DFT results

## Cs1 Ga1 Se2 (C2, No. 5), neutral $\mathrm{V_{Ga}}$ (site 2 of 2), 32-atom cell
DFT-r2SCAN results
average outward relaxation of the first-neighbor shell around the defect: -0.020 angstrom
largest host-atom relaxation distance: 0.881 angstrom